First-principles data

AlS6Tb3 (Cmc21, orthorhombic), (131) surface | r²SCAN+rVV10 | surface energy γ: 0.87 J/m²
AgKSn3 (I4mm, tetragonal), (001) surface | DFT (r2SCAN) | surface energy γ: 0.45 J/m²
AsCdPSi (I212121, orthorhombic), (110) surface | DFT (r2SCAN) | surface energy γ: 0.71 J/m²
hexagonal diamond Si (P63/mmc), (10-12) surface | DFT (r2SCAN) | surface energy γ: 1.69 J/m²; vs experimental value: Si (Fd-3m): surface energy = 1.23 J/m² ({111} implied)